r2SCAN+rVV10 run on C12H12AgNO3S (space group #4) finished: energy above hull = 219 meV/atom, cohesive energy = 4.87 eV/atom, density = 2.04 g/cm³
r2SCAN+rVV10 run on C14H12ClCoN11 (space group #4) finished: energy above hull = 184 meV/atom, cohesive energy = 5.05 eV/atom, density = 1.77 g/cm³